Calculated properties

Compound  Space group  Functional  Reflectance at 450 nm [%]  Reflectance at 550 nm [%]  Reflectance at 633 nm [%]  Reflectance at 650 nm [%]
Zn9Pt2Sr3  No. 71  r²SCAN  54  67  68  69
Zn11AgLa  No. 12  r²SCAN  71  72  69  69
ZnAu3Sb2  No. 139  r²SCAN  76  77  80  81
AlZn3Zr2  No. 25  r²SCAN  41  48  49  50
ZnPtTi2  No. 139  r²SCAN  49  47  55  56
In3ZnPt4Ba2  No. 115  r²SCAN  45  53  62  63
Al2Mg3Y2  No. 65  r²SCAN  63  64  65  66
Re7B3  No. 186  r²SCAN  53  57  60  60
Al4HfY  No. 216  r²SCAN  60  64  60  59
Al3Cu4Mg  No. 123  r²SCAN  74  72  69  69
PbAu2Ca2  No. 127  r²SCAN  55  57  69  70
WC-type zirconium monotelluride  -  r²SCAN  40  43  44  45